## Sn$_4$Au$_3$IrSr$_2$ in P$\bar{4}$m2, no. 115, 193Ir nuclear gamma resonance (NGR) spectrum
r2SCAN results
iridium quadrupole splitting Δ: -0.49 mm/s
EFG V$_{zz}$ (Ir): -3.15 ×10²¹ V/m²
asymmetry parameter η of the Ir EFG tensor: 0.00

## P-3m1 Hf2N2S(0001) on P63mc PbI2(0001) [4H polytype]
r2SCAN+rVV10 with HSE06 band edges results
remark: this method missed its lab check
conduction band step from PbI$_2$ to Hf$_2$N$_2$S: 0.14 eV

## BaYCr<sub>2</sub>O<sub>8</sub> in C2
r2SCAN+U results
net spin moment: 0.08 Bohr magnetons per atom

## La2AuN in Pnma, 197Au Mössbauer spectrum
r2SCAN+rVV10 results
gold quadrupole splitting Δ: -1.34 mm/s
EFG V$_{zz}$ (Au): -11.4 ×10²¹ V/m²
asymmetry parameter η of the Au EFG tensor: 0.81

## GaN/Sc$_{0.9}$P$_{0.1}$O$_{1.6}$ interface
r2SCAN results
remark: a learned potential made the glass
dielectric film density: 3.462 g/cc
electronic dielectric constant of the gate insulator: 3.839

## interface of Al$_{0.125}$Ga$_{0.875}$As$_{0.5}$Sb$_{0.5}$ with In$_{0.625}$Al$_{0.0625}$Ga$_{0.3125}$As on InP(001)
HSE06 + SOC results
conduction band step from Al$_{0.125}$Ga$_{0.875}$As$_{0.5}$Sb$_{0.5}$ to In$_{0.625}$Al$_{0.0625}$Ga$_{0.3125}$As: -0.522 eV
calculated band gap E$_g$ of Al$_{0.125}$Ga$_{0.875}$As$_{0.5}$Sb$_{0.5}$: 0.843 eV

## Ru$_2$La$_8$C in C2/m, no. 12, 99Ru nuclear gamma resonance (NGR) spectrum
r2SCAN results
δ$_{IS}$ (Ru, rel. to Ru metal): 0.17 mm/s
Ru quadrupole coupling constant: -0.74 mm/s
EFG V$_{zz}$ (Ru): -9.60 ×10²¹ V/m²
asymmetry parameter η of the Ru EFG tensor: 0.19

## AlMn$_3$Ti$_2$ in P6$_3$/mmc, no. 194
r2SCAN + SOC results
magnetocrystalline anisotropy energy per unit volume: 0.038 MJ/m³
magnetocrystalline anisotropy (MCA): 0.0070 meV per magnetic atom

## NpZnLi$_2$F$_8$ in Cmmm, no. 65
r2SCAN results
μ$_{0M}$: 0.24 T

## tetragonal scheelite bismuth vanadate, silicon incorporated on the vanadium sublattice, at the allowed chemical potentials that minimize its formation energy
r2SCAN with HSE06 band edges results
remark: further charges may be stable
defect formation energy of the -1 charge state for E$_F$ at the valence band edge: 2.26 eV

## Ga$_3$Au$_4$CaSr$_2$ in P$\bar{4}$m2, no. 115
r2SCAN results
shear modulus G: 18.0 GPa
A^U: 0.21

## Bi$_2$Ge$_3$Se$_6$ in R3m, no. 160, negative charge carriers (e⁻)
HSE06 + SOC results
thermopower S with 1e+19 carriers/cm³ at 300 K: -3 uV/K
thermopower S with 1e+21 carriers/cm³ at 300 K: -7 uV/K

## HfPtCu in I4mm
r2SCAN results
EFG V$_{zz}$ (Hf): -0.85 ×10²¹ V/m²
Hf NQCC (absolute value): 68.9 MHz
highest NQR transition frequency for Hf: 14.8 MHz
EFG V$_{zz}$ (Pt): -19.6 ×10²¹ V/m²
asymmetry parameter η of the Pt EFG tensor: 0.00

## ZnMn$_2$C in R$\bar{3}$m, no. 166
r2SCAN results
modulus of elasticity: 199 GPa
bulk modulus: 119 GPa

## Ba4Ti3O10 in Fmm2, Al on Ti's site, site 8c at 0 0.14 0.49, in the growth that favours it most
r2SCAN with HSE06 band edges results
defect formation energy of the 0 charge state for E$_F$ at the valence band edge: 1.52 eV

## IrRuBaO$_6$ in P312, no. 149
r2SCAN results
root-mean-square displacement of Ba along one axis at 0 K: 0.040 Å
root-mean-square displacement of Ru along one axis at 0 K: 0.032 Å
root-mean-square displacement of Ir along one axis at 0 K: 0.029 Å
root-mean-square displacement of O along one axis at 0 K: 0.058 Å